At the DFT (r2SCAN) level, rhombohedral La₂SrSnO₆ [R-3, No. 148] shows an electron effective mass m* of 0.52 m_0. According to MS1, Mg5STe4 [R3m] has an electron effective mass m* of 0.29 m_0. At the DFT (LDA) level, tetragonal Ba₃Lu₂S₆ [I4/mmm, No. 139] shows an electron effective mass m* of 0.87 m_0. At the r2SCAN+rVV10 level, monoclinic BaAg₂TiF₈ [P2/m, No. 10] shows an electron effective mass m* of 3.96 m_0.